{"compound": "gas-phase dissociative electron attachment e⁻ + PH2(OSiMe3) → PH2 + OSiMe3⁻", "method": "ωB97M-V//ωB97X-D3(BJ)", "remark": "not checked against measurements", "reaction threshold energy from thermochemistry at 0 K [eV]": 1.10}
{"compound": "the reaction TiBr4* + H* → TiBr3* + HBr* on N/Ti-terminated TiN(100)", "method": "rev-vdW-DF2", "remark": "this method missed its lab check; freeing the products takes more than this barrier; only an estimate, as no saddle converged; a reactant or product has no intact minimum", "reaction barrier referenced to the separately adsorbed reactants [eV]": 1.90}
{"compound": "titanium monocarbide (TiC)", "space_group": "Fm-3m", "system": "cobalt interstitial defect", "method": "PBEsol on r2SCAN geometries", "remark": "not checked against measurements", "dissolution energy of Co, referenced to bulk Co [eV]": 5.61}
{"compound": "monoclinic hafnium dioxide", "space_group": "P2_1/c", "system": "silver interstitial defect, net spin moment: 1 μB for charge +2, 0 μB for charge +1", "method": "HSE", "remark": "such energies were too low in their lab check", "E_em for electron capture at q = +2 (vertical, if radiative) [eV]": 2.72, "vertical photoionization energy for electron emission from charge state +1 [eV]": 5.61}